## monoclinic Ca3Hf2Ge (P21/m, monoclinic)
r2SCAN meta-GGA results
volume: 30 Å³/atom

## triclinic CoO(CO2)F (P-1, triclinic)
r2SCAN+U+rVV10 results
volume: 12 Å³/atom

## monoclinic InGaSe (C2/m, monoclinic)
r2SCAN+rVV10 results
volume: 26 Å³/atom

## tetragonal Dy2MgS4 (I-42d, tetragonal)
r2SCAN meta-GGA results
volume: 20 Å³/atom

## tetragonal Cs3OsO4 (I4/mmm, tetragonal)
r2SCAN meta-GGA results
volume: 23 Å³/atom

## orthorhombic CaAlTa2O6 (Pmmm, orthorhombic)
r2SCANh results
volume: 11 Å³/atom

## ZrO(NO3)2 (Pbcn)
r2SCAN+rVV10 results
volume: 12 Å³/atom

## TiV6CrRu8 (Pm-3m)
r2SCAN meta-GGA results
volume: 14 Å³/atom